First-principles data

Crystal; Symmetry; System; Method; Remark; Result
Hf₂Sn₂S₅Se₃; Pm; sulfur-site tellurium (site 3 of 5), 20% Te substitution; HSE06+D3(BJ); -; theoretical gap between filled and empty levels 0.167 eV
hexagonal magnesium boron nitride; -; nitrogen-site arsenic (5-fold site), 1 out of 24; GGA-PBEsol; -; theoretical gap between filled and empty levels 0.164 eV
Pb₅Sn₂Se₇; Immm; -; DFT-LDA; -; theoretical gap between filled and empty levels 0.028 eV
barium hexafluorostannate; Fm3̄m; neutral copper in an interstitial position, 32-atom supercell; HSE; -; "theoretical gap between filled and empty levels 1.468 eV; net spin moment of the cell 1 μB; largest spin moment on one atom 0.306 μB"
CdHgTe₂; P3m1; -; r²SCAN; -; theoretical gap between filled and empty levels 0.191 eV
Ag₂SnTe₃; Fdd2; tellurium-site bismuth (site 1 of 3), 1 out of 12; optB88-vdW; -; theoretical gap between filled and empty levels 0.000 eV
InAl3P4; R3m; neutral P vacancy (site 3 of 4), 32-atom cell; r²SCAN+D3(BJ)-ATM; doubtful: the moment doesn't fit the electron count, so bands are partly filled on this k-mesh; theoretical gap between filled and empty levels 0.000 eV
orthorhombic gadolinium aluminate; -; aluminum-site nickel, 1 out of 8; DD-PBE0; -; "theoretical gap between filled and empty levels 2.897 eV; net spin moment of the cell 57 μB; largest spin moment on one atom 6.932 μB"
InGaPSb; P3m1; phosphorus-site sulfur, 1 out of 9; BLYP; -; theoretical gap between filled and empty levels 0.000 eV
Sr₂AlBiO₆; P2₁/c; neutral bismuth vacancy defect, 40-atom supercell; r²SCAN; -; theoretical gap between filled and empty levels 0.120 eV
LaGaOSe2; Pca21; neutral O vacancy, 40-atom cell; GW (G0W0@r²SCAN); -; theoretical gap between filled and empty levels 1.048 eV
CsKCdSn; Amm2; neutral cesium vacancy defect, 32-atom supercell; PBEsol+D3; doubtful: the moment doesn't fit the electron count, so bands are partly filled on this k-mesh; theoretical gap between filled and empty levels 0.000 eV
Ca₇CuPt₂O₁₂; C2; -; DSH; -; "theoretical gap between filled and empty levels 5.408 eV; largest spin moment on one atom 0.858 μB"
In2Ga2PAs3; Fmm2; neutral In vacancy, 32-atom cell; DFT-LDA; -; theoretical gap between filled and empty levels 0.000 eV
Ga5AlAs3Sb3; Cm; -; vdW-DF3-opt2; -; theoretical gap between filled and empty levels 0.049 eV
CdZn₃S₃Te; Cm; sulfur-site bismuth (site 3 of 3), 1 out of 12; AM05; -; theoretical gap between filled and empty levels 0.000 eV